| Crystal | Symmetry | Case | Method | Remark | Result | expt. |
|---|---|---|---|---|---|---|
| α-Al₂O₃ | R-3c, no. 167 | Ti interstitial | DD-RSH-CAM | a lower state may be missing; the guest may have taken a host atom's site; less sure for a partly filled d or f shell; the host's gap may be too wide; this method missed its lab check | (+4/+3) level relative to the valence band maximum 3.68 eV; (+4/+3) level's depth below the conduction band minimum 6.30 eV; (+3/+2) level relative to the valence band maximum 6.54 eV; (+3/+2) level's depth below the conduction band minimum 3.44 eV | - |
| gallium nitride GaN | - | P dopant on a N site, net magnetization 1 μB (q = +1), 0 μB (q = 0) | DD-r²SCAN | - | (+1/0) level relative to the valence band maximum 0.36 eV; (+1/0) level's depth below the conduction band minimum 3.33 eV | - |
| free-standing 1T-PtSe₂ monolayer with an Co interstitial inside the layer | - | - | r²SCAN+rVV10 | the same atoms are lower as another defect; such values missed their lab check | (+1/0) level relative to the valence band maximum 0.02 eV; (+1/0) level's depth below the conduction band minimum 1.55 eV; (+1/0) transition level referenced to vacuum -5.93 eV | - |
| β-Si₃N₄ | - | Au dopant on a Si site | r²SCAN with HSE06 band edges | spin-orbit coupling matters here, and is left out; less sure for a partly filled d or f shell; the host's gap may be too narrow | (+1/0) level relative to the valence band maximum 0.71 eV; (+1/0) level's depth below the conduction band minimum 5.06 eV; (0/-1) level relative to the valence band maximum 1.55 eV; (0/-1) level's depth below the conduction band minimum 4.21 eV; (-1/-2) level relative to the valence band maximum 2.60 eV; (-1/-2) level's depth below the conduction band minimum 3.16 eV | - |
| aluminum nitride AlN | - | B interstitial | r²SCAN with HSE06 band edges | a lower state may be missing; the host's gap may be too narrow | (-1/-2) level relative to the valence band maximum 5.12 eV; (-1/-2) level's depth below the conduction band minimum 0.47 eV | - |
| zinc indium gallium oxide ZnInGaO₄ | R3m, no. 160 | Sn dopant on an In site | DD-RSH-CAM + a hydrogenic model with r²SCAN's band mass | the host's gap may be too wide; this method missed its lab check | (+1/0) level relative to the valence band maximum 4.44 eV; (+1/0) level's depth below the conduction band minimum 0.03 eV | - |
| Ge | - | substitutional Bi | r²SCAN with HSE06 band edges + a hydrogenic model with r²SCAN's band mass | an unsure finite-size correction; spin-orbit coupling matters here, and is left out; too shallow, from the light mass at Γ; this method missed its lab check | (+1/0) level relative to the valence band maximum 0.76 eV; (+1/0) level's depth below the conduction band minimum 0.00 eV | Ge (Fd-3m): defect level below the conduction band = 12 meV (for Bi, donor, ground state A1), defect level below the conduction band = 0.012 eV (for Bi, donor) |
| alpha-As₂Te₃ | - | W dopant on an As site, Wyckoff letter i, multiplicity 4, bonded to 6 Te, mean bond length 2.87 Å | HSE06 | spin-orbit coupling matters here, and is left out; less sure for a partly filled d or f shell; a charge may not be stable; this method missed its lab check | (+3/+2) level relative to the valence band maximum 0.07 eV; (+3/+2) level's depth below the conduction band minimum 0.69 eV; (+2/+1) level relative to the valence band maximum 0.11 eV; (+2/+1) level's depth below the conduction band minimum 0.65 eV | - |
| Bi adatom on a freestanding 1T-phase HfSe₂ monolayer | - | - | rev-vdW-DF2 | depends on the cell's size; such values missed their lab check | (0/-1) level relative to the valence band maximum 0.77 eV; (0/-1) level's depth below the conduction band minimum -0.20 eV; (0/-1) transition level referenced to vacuum -4.92 eV | - |
| intralayer Cr interstitial in free-standing monolayer 2H-MoSe₂ | - | - | r²SCAN+rVV10 | the same atoms are lower as another defect; such values missed their lab check | (+2/+1) level relative to the valence band maximum -0.24 eV; (+2/+1) level's depth below the conduction band minimum 1.81 eV; (+2/+1) transition level referenced to vacuum -5.82 eV; (+1/0) level relative to the valence band maximum 0.63 eV; (+1/0) level's depth below the conduction band minimum 0.94 eV; (+1/0) transition level referenced to vacuum -4.95 eV | - |
| gallium arsenide GaAs | - | P dopant on a Ga site, charge-state-specific ground-state geometry | HSE06 | - | (+2/+1) level relative to the valence band maximum 0.70 eV; pressure coefficient of ε(+2/+1) − EV 12 meV/GPa; pressure coefficient of the energy separation from the (+2/+1) level up to the CBM 105 meV/GPa | - |
| free-standing 2H-WSe₂ monolayer with an adsorbed In atom | - | - | dielectric-dependent range-separated hybrid r²SCAN | a charge is only barely stable; such values missed their lab check | (0/-1) level relative to the valence band maximum 2.52 eV; (0/-1) level's depth below the conduction band minimum 0.06 eV; (0/-1) transition level referenced to vacuum -3.25 eV | - |
| an extra Ru atom in amorphous HfSiO4 | - | mean over cells' lowest sites | r²SCAN+rVV10 on r²SCAN geometries | not checked against measurements; a learned potential made the glass | (+4/+3) level relative to the valence band maximum 0.34 eV; (+3/+2) level relative to the valence band maximum 1.38 eV; (+2/+1) level relative to the valence band maximum 2.40 eV; (+1/0) level relative to the valence band maximum 2.80 eV; (0/-1) level relative to the valence band maximum 3.27 eV | - |
| an adatom of Au on free-standing monolayer 1T-HfS2 | - | - | HSE06 | depends on the cell's size; such values missed their lab check | (0/-1) level relative to the valence band maximum 2.01 eV; (0/-1) level's depth below the conduction band minimum 0.17 eV; (0/-1) transition level referenced to vacuum -5.05 eV | - |
| S-site Cl in free-standing 1T-PtS₂ single layer | - | - | rev-vdW-DF2 | such values missed their lab check | (+1/0) level relative to the valence band maximum 0.90 eV; (+1/0) level's depth below the conduction band minimum 0.86 eV; (+1/0) transition level referenced to vacuum -5.67 eV; (0/-1) level relative to the valence band maximum 1.92 eV; (0/-1) level's depth below the conduction band minimum -0.16 eV; (0/-1) transition level referenced to vacuum -4.64 eV | - |
| HfZrO4 | Cmmm | Bi on Hf's site | G0W0@r²SCAN + r²SCAN relaxation energies | spin-orbit coupling matters here, and is left out; the host's gap may be too narrow; not converged with the cell's size; not checked against measurements | (+1/-1) level relative to the valence band maximum 1.92 eV | - |